DFT results

| formula | symmetry | method | mean distance from the Pd site to its first shell of neighbours [Å] |
|---|---|---|---|
| GeNiPdSi | Pm, monoclinic | PBEsol | 2.592 |
| Ge2Pd3Si2Zr | Pm, monoclinic | r2SCAN | 2.747 |
| Ag2PdSn | Pm, monoclinic | PBE | 2.928 |